First-principles data

When Bi incorporated on the Ba sublattice in tetragonal BaTiO3 (P4mm) is calculated with DD-RSH-CAM (remark: the perfect host is probably unstable at 0 K), the d_min(Bi–O), q = +1 is 2.22 angstrom and the Bi dopant offset from the lattice site at q = +1 is 0.61 angstrom.